DFT results

DFT (r2SCAN) run on NiSc2Si (Amm2, orthorhombic) finished: formation energy from the elements = -0.7 eV per atom
DFT (r2SCAN) run on Sc6AsS3 (C2/m, monoclinic) finished: formation energy from the elements = -1.6 eV per atom
r²SCANh run on Zn8ZrSi7Sb4As12 (P1, triclinic) finished: formation energy from the elements = -0.2 eV per atom
DFT (PBEsol) run on clinohedrite (CaZnSiO4·H2O) finished: formation energy from the elements = -2.2 eV per atom
r²SCAN+rVV10 run on Li5Ga4 (P-3m1) finished: formation energy from the elements = -0.4 eV per atom
r²SCANh run on ReGa26As27 (F-43m) finished: formation energy from the elements = -0.4 eV per atom
r²SCAN+rVV10 run on SrNa2I4 (Cmmm, orthorhombic) finished: formation energy from the elements = -1.7 eV per atom
r²SCAN+rVV10 run on Zn2HgSe3 (Cc, monoclinic) finished: formation energy from the elements = -0.6 eV per atom
r²SCANh run on PrTlTe2 (R-3m, rhombohedral) finished: formation energy from the elements = -1.3 eV per atom
DFT (r2SCAN) run on MgGaAlO4 (P4122) finished: formation energy from the elements = -2.8 eV per atom
DFT (r2SCAN) run on Rh4Mg4La3 (Immm, orthorhombic) finished: formation energy from the elements = -0.6 eV per atom
DFT (r2SCAN) run on InTm2Te (R-3m, rhombohedral) finished: formation energy from the elements = -0.9 eV per atom
DFT (r2SCAN) run on Bi2AuZr6 (P-62m, hexagonal) finished: formation energy from the elements = -0.5 eV per atom
r²SCAN+rVV10 run on quartz-type boron phosphate (P3121, trigonal) finished: formation energy from the elements = -2.5 eV per atom
hybrid DFT (HSE06) run on FeNbO4 (iron(III) niobate) (C2/m, monoclinic) finished: formation energy from the elements = -2.4 eV per atom
DFT (r2SCAN) run on GaTi3C2 MAX phase finished: formation energy from the elements = -0.9 eV per atom
r²SCAN+rVV10 run on ordered Mg0.75Cd0.25S (Pm-3m, cubic) finished: formation energy from the elements = -1.4 eV per atom
vdW-DF3-opt2 run on NbTa2Te6 (C2/m, monoclinic) finished: formation energy from the elements = -0.4 eV per atom
DFT (r2SCAN) run on Pd3YP2 (C2/m, monoclinic) finished: formation energy from the elements = -1.0 eV per atom
rev-vdW-DF2 run on InSb7P8O32 (Cm, monoclinic) finished: formation energy from the elements = -2.0 eV per atom
HSEsol run on Bi2Te3O9 (P21/c, monoclinic) finished: formation energy from the elements = -1.1 eV per atom
r²SCAN+rVV10 run on CsMnS3C3N3 (P21/c, monoclinic) finished: formation energy from the elements = -0.3 eV per atom
DFT (r2SCAN) run on Ru3Ge7 (Im-3m, cubic) finished: formation energy from the elements = -0.2 eV per atom
DFT (PBEsol) run on Sc8As4Se3 (C2/m, monoclinic) finished: formation energy from the elements = -1.4 eV per atom
DFT (r2SCAN) run on HfTi3C2 (P-3m1) finished: formation energy from the elements = -0.7 eV per atom
DFT (r2SCAN) run on Rb2Pb2O3 (I213) finished: formation energy from the elements = -1.4 eV per atom
DFT (r2SCAN) run on YSi3 (I4/mmm, tetragonal) finished: formation energy from the elements = -0.3 eV per atom
DFT (r2SCAN) run on Ga2GeO5 (Cmcm, orthorhombic) finished: formation energy from the elements = -1.9 eV per atom
HSE06+D3 run on MgGeAs2 (I-42d) finished: formation energy from the elements = -0.3 eV per atom
r²SCAN+rVV10 run on Pt2La3 (R-3, rhombohedral) finished: formation energy from the elements = -1.0 eV per atom
DFT (r2SCAN) run on ZrY (Pbcm, orthorhombic) finished: formation energy from the elements = 0.1 eV per atom
rev-vdW-DF2 run on ordered Sn0.9375Ge0.0625H4 (P1, triclinic) finished: formation energy from the elements = 0.3 eV per atom